Simulation summary

TaNb3Bi4 (Pmm2) (at 3 GPa) was studied in PBE, where its longest distance from Ta to its first shell of neighbours equals 2.874 Å and its change in volume equals -2.546 %.

AlCo$_{8}$Ta$_{3}$ (C2/m) (at a pressure of 4.5 GPa) was studied in PBE, where its longest distance from Ta to its first shell of neighbours equals 2.799 Å and its change in volume equals -1.848 %.

Within PBE, Ta2Se5 (Cmmm) (at 0.5 GPa) is found to have a longest distance from Ta to its first shell of neighbours of 2.659 Å and a change in volume of -0.833 %.

Ta2AsP (Imm2) (+1% uniaxial strain along [010]) was studied in PBE, where its longest distance from Ta to its first shell of neighbours equals 2.630 Å and its mean transverse strain equals -0.361 %.

Ta$_{3}$Ge$_{4}$Si$_{2}$ (C222) (uniaxial [001] strain of +2%) was studied in r2SCAN, where its longest distance from Ta to its first shell of neighbours equals 2.888 Å and its mean transverse strain equals -0.369 %.

TiTa2NbN4 (P2/m) (at 3 GPa) was studied in r2SCAN, where its longest distance from Ta to its first shell of neighbours equals 2.210 Å and its change in volume equals -0.904 %.

TaTiSi$_{4}$ (P2$_{1}$/m) (+1% isotropic strain within the (001) plane) was studied in LDA, where its longest distance from Ta to its first shell of neighbours equals 2.825 Å and its strain normal to the (001) plane equals -0.708 %.

Within PBE, NbTaSe$_{5}$ (Cm) (uniaxial [001] strain of +1.5%) is found to have a longest distance from Ta to its first shell of neighbours of 2.582 Å and a mean transverse strain of -0.037 %.

Nb$_{2}$Ta$_{8}$C$_{5}$ (C2/m) (uniaxial [100] strain of +1.5%) was studied in PBEsol, where its longest distance from Ta to its first shell of neighbours equals 2.197 Å and its mean transverse strain equals -0.328 %.

Within PBE+D3(BJ), TaWSe4 (C2/m) (+1% uniaxial strain along [001]) (remark: doubtful: the cell may not be fully relaxed) is found to have a longest distance from Ta to its first shell of neighbours of 2.595 Å.

Within r2SCAN+D3(BJ), Mo$_{3}$TaS$_{8}$ (Imm2) is found to have a longest distance from Ta to its first shell of neighbours of 2.444 Å.

Within PBE, SnZnTa$_{2}$ (Pmmm) (-0.8% isotropic strain within the (001) plane) is found to have a longest distance from Ta to its first shell of neighbours of 3.010 Å and a strain normal to the (001) plane of 0.480 %.

Within PBEsol, MoVTaO$_{8}$ (Cm) (-1.5% isotropic strain within the (010) plane) is found to have a longest distance from Ta to its first shell of neighbours of 2.058 Å and a strain normal to the (010) plane of 0.823 %.

Ta10Ge3Si3 (Fmm2) (+2% uniaxial strain along [100]) was studied in r2SCAN, where its longest distance from Ta to its first shell of neighbours equals 3.196 Å and its mean transverse strain equals -0.537 %.

TaRuSi (Ima2) (+1% biaxial strain in the (001) plane) was studied in r2SCAN, where its longest distance from Ta to its first shell of neighbours equals 2.902 Å and its strain normal to the (001) plane equals -0.932 %.

Within PBE, Nb$_{3}$TaN$_{4}$ (Pmm2) (uniaxial [010] strain of +1.5%) is found to have a longest distance from Ta to its first shell of neighbours of 2.242 Å and a mean transverse strain of -0.261 %.

Within PBE, TaNbO5 (Pmc21) (-0.75% uniaxial strain along [010]) is found to have a longest distance from Ta to its first shell of neighbours of 2.076 Å and a mean transverse strain of 0.125 %.

Mn$_{2}$Nb$_{2}$TaSc (Imm2) (at a pressure of 10 GPa) was studied in PBEsol, where its longest distance from Ta to its first shell of neighbours equals 3.110 Å and its change in volume equals -4.820 %.

NbTa (Cmmm) was studied in PBEsol, where its longest distance from Ta to its first shell of neighbours equals 2.841 Å.

Within r2SCAN, TaVO5 (P21/m) (-1.5% biaxial strain in the (010) plane) is found to have a longest distance from Ta to its first shell of neighbours of 2.201 Å and a strain normal to the (010) plane of 1.145 %.

Within PBEsol, NaLiGe$_{2}$Ta$_{2}$O$_{10}$ (C2) (at a pressure of 8 GPa) is found to have a longest distance from Ta to its first shell of neighbours of 1.997 Å and a change in volume of -8.253 %.

TaTiGe$_{4}$ (F222) was studied in PBE, where its longest distance from Ta to its first shell of neighbours equals 2.914 Å.

Within PBEsol, Pb2BiTaO6 (Amm2) (-1.5% biaxial strain in the (001) plane) is found to have a longest distance from Ta to its first shell of neighbours of 1.901 Å and a strain normal to the (001) plane of 2.781 %.

Within r2SCAN, ZrTa7C8 (P2/m) (at 5 GPa) is found to have a longest distance from Ta to its first shell of neighbours of 2.242 Å and a change in volume of -1.484 %.